Simulation summary

[PET-OMat-S (machine-learned potential)] BaAuSn (space group Imm2): incompressibility = 41 GPa
[HISS] Mn5Si (space group R32) (remark: doubtful): volume = 16.8 Å^3/atom